Computed values

At the SevenNet-l3i5 (machine-learned potential) level, Ga3InP2Sb2 [Fmm2] shows a shear modulus (Hill average) of 28.09 GPa, a Young's modulus (Hill average) of 71.87 GPa, a highest zone-centre vibration of the computed cell of 305.5 cm⁻¹ and an energy of mixing from Ga2PSb and In2PSb in the P-4m2 structure of -6.252 meV/atom.
According to HSE06@PBE, the (001) surface plane of scrutinyite-type SnO2 (7.9 Å slab) has an electron affinity of 6.4 eV. Experimentally, SnO2 (P42/mnm) has an electron affinity of 4.8 eV.
According to PBE+D3(BJ), the point defect Va_As (q = 0) (next to 3 Ga and 1 In) in AlGa2InAs4 [Pm] (32-atom simulation cell) (remark: doubtful) has a calculated widest gap near the Fermi level of 0.290 eV.
According to HSE06, an ultrathin sheet of PtSnZr2Se8 has an ionization potential of 5.9 eV.
According to PBE, the point defect S_N in Hf3CN2 [P-3m1] (1 in every 8 substituted) (remark: doubtful: it includes the strain energy of another functional's geometry) has a substitution energy of 2.5 eV.
According to PET-OMat-S (machine-learned potential), the (110) surface plane of GaAuLi2 [F-43m] (4.4 Å slab) has a surface energy of 0.7 J/m².
According to PBE, Cu2Ru4Ta3Ti3 [P-3m1] has a bulk modulus of 208 GPa.
At the PBEsol level, Ga3AlSb4 [P-43m] shows a volume of 29 Å³ per atom.
According to PBEsol, the (311) surface plane of diamond cubic Si (9.8-Å-thick slab passivated with hydrogen) has an electron affinity of 3.8 eV.
At the PBE level, PrCeH6 [P4/mmm] (remark: doubtful) shows a density of states within about 0.4 eV of the Fermi level of 1.163 states/eV per atom and a spin polarisation near the Fermi level of 94.59 %.
According to PET-OMat-S (machine-learned potential), Al2ZnNiZr2 [C2/m] has a lowest optical phonon at the zone centre (negative if imaginary) of 91.56 cm⁻¹.
At the PBEsol level, the point defect Sn_Ga in GaAs [Cmc2_1] ((10-10)-oriented, in-plane biaxial strain of +1%, 1 of 16 sites doped) shows a lattice constant a of 4.028 Å, a lattice constant b of 6.948 Å, a lattice constant c of 6.640 Å, a mean distance from the doped site to its 4 nearest neighbours of 2.638 Å and a change in volume per atom of 1.157 %.